Calculated properties

When a neutral gold-on-indium antisite defect (Au_In) in Au2InGa2 (space group P6_3/mmc) (30-atom cell, from the pure elements) is calculated with MACE-MPA-0 (machine-learned potential), the defect formation energy is 0.55 eV.

We ran GFN1-xTB (tight binding) on InGa2Al3P6 (space group P31m) and found that its bulk modulus is 71 GPa.

When the neutral boron interstitial (B_i) in BaRu2P2 (space group I4/mmm) (25-atom cell, from the pure elements) is calculated with DFT (r2SCAN) (remark: doubtful: it includes the strain energy of another functional's geometry), the defect formation energy is 1.56 eV.

When the neutral lithium interstitial (Li_i) in Ga3P2As (space group Cm) (36-atom cell, from the pure elements) is calculated with r2SCAN+D3(BJ)-ATM, the defect formation energy is 0.62 eV.

When V substituting for Sn in cubic BaSnO3 (space group Pm-3m) (1 in 8) is calculated with DFT (PBE), the lattice constant a is 4.156 Å, the mean distance from the doped site to its 6 nearest neighbours is 1.996 Å and the change in volume per atom is -1.597 %.

We ran DFT-LDA on a sheet of VSn3S8 (space group P-3m1) (1 layer) (remark: doubtful: the cell's symmetry or starting geometry may have kept it from a lower structure) and found that its work function is 6.45 eV.

When a (010) slab of ordered Zr0.5Ti0.5Si (space group P2_1/m) (3.7 Å film) is calculated with MACE-MPA-0 (machine-learned potential), the surface energy is 1.81 J/m2.

We ran MACE-MPA-0 (machine-learned potential) on CoAl6 (space group C2/m) and found that its volume is 14.8 Å³/atom.

We ran HSE06@PBE on yttrium monoaluminate (space group Imma) and found that its calculated widest gap near the Fermi level is 6.234 eV and its calculated gap between filled and empty levels is 6.234 eV.

When ordered In0.5Ga0.5AlSe0.5S2.5 (space group Pm) is calculated with DFT (PBEsol), the density is 3.392 g/cm³, the mean distance to the nearest neighbour is 2.303 Å, the lattice constant a is 5.831 Å, the lattice constant b is 3.683 Å, the lattice constant c is 10.89 Å and the β of the conventional cell is 90.46 °.

We ran DFT (PBEsol) on ordered Al1.5In0.5O3 (space group Pc) and found that its mean distance from In to its 6 nearest neighbours is 2.199 Å and its mean distance from Al to its 6 nearest neighbours is 1.942 Å.

When ordered Al0.25In0.75As (space group P-43m) is calculated with DFT (PBE), the energy of formation is -0.30 eV/atom.

We ran SCAN on a (11-20) slab of lanthanum copper oxysulfide (space group P-6m2) (8.0 Å film) (remark: doubtful: it includes the strain energy of another functional's geometry) and found that its surface energy is 0.23 J/m2.

We ran DFT (PBEsol) on boron substituting for silicon (B_Si) (site 5 of 5) in ordered Sn0.25Ge0.125Si0.625 (space group R3m) (1 in 20) (remark: doubtful: it includes the strain energy of another functional's geometry) and found that its substitution energy is 0.92 eV.

When the (10-10) surface of Al6SbAs5 (space group P31m) (6.1 Å film) is calculated with HSE06@PBE, the calculated smallest direct gap is 1.712 eV.

When the (11-20) surface of InGaSb2 (space group P3m1) (9.1 Å film) is calculated with hybrid DFT (HSE06), the electron affinity is 3.65 eV.

We ran DFT (PBEsol) on the (001) surface of TiGeSi (space group C2/c) (10.8 Å film) and found that its surface energy is 1.92 J/m2.

When a (11-20) slab of molybdenum monophosphide (space group P-6m2) (9.7 Å film) is calculated with DFT-LDA, the density of states within about 0.2 eV of the Fermi level is 0.917 states/eV per atom.

When magnesium substituting for titanium (Mg_Ti) in TiTaMo2 (space group Fm-3m) (1 in 8) is calculated with DFT (PBEsol), the substitution energy is 1.73 eV.

We ran DFT-LDA on a sheet of GeBiSbTe4 (space group R3m) (2 layers) and found that its calculated band gap is 0.47 eV. When bulk GeBiSbTe4 (trigonal, R-3m) is measured, the band gap is 0.2 eV.

We ran DFT (PBEsol) on Na2Li4InSb (space group R-3m) and found that its energy of formation is -0.35 eV/atom.

When palladium substituting for ruthenium (Pd_Ru) in RuGe (space group Pm-3m) (1 in 16) is calculated with DFT (PBEsol) (remark: doubtful), the substitution energy is 0.19 eV.

When the (100) surface of AgCuSn (space group I4/mmm) (4.1 Å film) is calculated with DFT (r2SCAN), the work function is 4.39 eV.

We ran DFT (PBEsol) on arsenic substituting for germanium (As_Ge) in Si4GeC3 (space group P-43m) (1 in 4) (remark: doubtful: it includes the strain energy of another functional's geometry) and found that its substitution energy is -1.40 eV.